Calculations on the surface reaction RhCl2(ads) + H(ads) → RhCl(ads) + HCl(ads) on the Si-terminated (011) surface of MnP-type RhSi (lattice parameters b < a < c) with RPBE//rev-vdW-DF2 (remark: this method puts whole depositions too far uphill) yield a ΔE_rxn (species adsorbed separately) of 0.66 eV.